{"compound": "CdHgSTe", "space_group": "P3m1", "system": "+2% biaxial strain in the (0001) plane, other dimensions held", "method": "PET-OMat-S (machine-learned potential)", "remark": "without LO-TO splitting", "ω_max(Γ) [1/cm]": 230}
{"compound": "alpha-Zr", "space_group": "P63/mmc", "system": "-2.4% biaxial strain in the (0001) plane", "method": "DFT-PBEsol", "remark": "without LO-TO splitting", "ω_max(Γ) [1/cm]": 174}
{"compound": "Tl2Te5", "space_group": "I4/m", "method": "DFT-PBEsol", "remark": "without LO-TO splitting", "ω_max(Γ) [1/cm]": 151}
{"compound": "ZrTiCN", "space_group": "P4/mmm", "method": "DFT (LDA)", "remark": "without LO-TO splitting", "ω_max(Γ) [1/cm]": 625}
{"compound": "ZnSnO₂", "space_group": "Cm", "method": "SevenNet-0+D3(BJ) (machine-learned potential)", "remark": "without LO-TO splitting", "ω_max(Γ) [1/cm]": 536}
{"compound": "Ga₂AsBr", "space_group": "R3m", "system": "biaxially strained by -1% in the (0001) plane", "method": "rev-vdW-DF2", "remark": "without LO-TO splitting", "ω_max(Γ) [1/cm]": 273}
{"compound": "Cu₃InO₂", "space_group": "R3̄m", "method": "MACE-MPA-0 (machine-learned potential)", "remark": "doubtful: it relaxed to a cell whose proportions differ from the given one's by over 8%; without LO-TO splitting", "ω_max(Γ) [1/cm]": 610}
{"compound": "CdI₂", "system": "nanosheet", "method": "DFT-PBEsol", "remark": "without LO-TO splitting", "ω_max(Γ) [1/cm]": 147}
{"compound": "Ca3P4", "space_group": "Fdd2", "method": "PET-OMAD-S+D3(BJ) (machine-learned potential)", "remark": "without LO-TO splitting", "ω_max(Γ) [1/cm]": 443}
{"compound": "ZnCdMg₆O₈", "space_group": "C2/m", "method": "MACE-MPA-0 (machine-learned potential)", "remark": "without LO-TO splitting", "ω_max(Γ) [1/cm]": 577}
{"compound": "NiAs-type NiTe", "method": "DFT-PBEsol", "remark": "without LO-TO splitting", "ω_max(Γ) [1/cm]": 216}
{"compound": "WC-type CrC", "method": "MACE-MPA-0 (machine-learned potential)", "remark": "without LO-TO splitting", "ω_max(Γ) [1/cm]": 411}